Computed values

The reaction OH(surface) + 1/2 F2(g) → F(surface) + 1/2 O2(g) + 1/2 H2(g) on Si0.5Ge0.5(100), with OH on each dimer's Si and H on its Ge, on alternate sides of the row, after replacing 0.8 OH per nm² by F (1.23 nm² cell) was studied in HSE06//r2SCAN+rVV10 (remark: r2SCAN+rVV10 missed its lab check on metals; one random arrangement of the alloy), where its mean energy change of the reaction on going from zero to this coverage equals -0.70 eV.
Within ωB97X-D3(BJ), the transition state of the gas-phase oxidative addition Ir(MeCp) + CH4 → IrH(MeCp)(CH3) (triplet path, step 2 of 2) is found to have a magnitude of the imaginary wavenumber of 774 1/cm, a Hirshfeld group charge Q of the atoms originating from the first reactant of -0.02 e and a fragment spin population of reactant 1 of 1.82.